Calculated properties

KBa4Au5 (Cmcm), (010) face
functional: DFT (PBE)
surface energy per unit area: 0.28 J/m²

SrBe2N2 (I4/mcm), (001) face
functional: r²SCAN+rVV10
valence band maximum below the vacuum level: 1.29 eV